First-principles data

We ran DFT-HSE06 on Al_i in wurtzite AlN [P63mc, No. 186] (net magnetization 1 μB (q = +2), 0 μB (q = +1)) (remark: one charge is never the lowest (negative U); such barriers missed their lab check, and real ones can be far lower) and found that its classical barrier to electron trapping by the defect in charge state +2, from configuration-coordinate curves is 0.43 eV, its electron capture barrier from Marcus theory (initial charge state +2) is 0.14 eV, its classical hole capture barrier at charge +1 from the configuration coordinate diagram is 2.09 eV and its Marcus barrier height for hole trapping at the defect with charge +1 is 0.94 eV.

When Ni_i in monoclinic HfO2 (net magnetization 0 μB (q = 0), 1 μB (q = -1)) is calculated with DD-r²SCAN (remark: a lower electronic state was found; one charge is never the lowest (negative U); from an extrapolated curve; such barriers missed their lab check, and real ones can be far lower), the classical barrier to electron trapping by the defect in charge state 0, from configuration-coordinate curves is 0.02 eV and the electron capture barrier from Marcus theory (initial charge state 0) is 0.03 eV.

We ran DFT-r2SCAN on F_O in α-Al2O3 (net magnetization 1 μB (q = 0), 0 μB (q = -1)) (remark: one charge is never the lowest (negative U); it has rearranged away from the named sites; one vibration describes it poorly; from an extrapolated curve; such barriers missed their lab check, and real ones can be far lower) and found that its classical barrier to electron trapping by the defect in charge state 0, from configuration-coordinate curves is 0.39 eV, its electron capture barrier from Marcus theory (initial charge state 0) is 0.24 eV and its Marcus barrier height for hole trapping at the defect with charge -1 is 1.60 eV.

When the (Ge_Ga + Li_Ga) complex in wurtzite GaN [P63mc, No. 186] (net magnetization 1 μB (q = 0), 0 μB (q = -1)) is calculated with HISS (remark: such barriers missed their lab check, and real ones can be far lower), the classical barrier to electron trapping by the defect in charge state 0, from configuration-coordinate curves is 1.06 eV, the electron capture barrier from Marcus theory (initial charge state 0) is 1.07 eV and the Marcus barrier height for hole trapping at the defect with charge -1 is 0.03 eV.

We ran DFT-r2SCAN on Sr_Ga in beta-Ga2O3 (Ga site surrounded by 6 O atoms averaging 2.00 Å away, m_tot(q = +1) = 2 μB, m_tot(q = 0) = 1 μB, q = 0 not in its ground-state configuration) (remark: the same atoms are lower as another defect; one charge would lose its carrier to a band; from an extrapolated curve; such barriers missed their lab check, and real ones can be far lower) and found that its classical barrier to electron trapping by the defect in charge state +1, from configuration-coordinate curves is 2.28 eV and its electron capture barrier from Marcus theory (initial charge state +1) is 2.32 eV.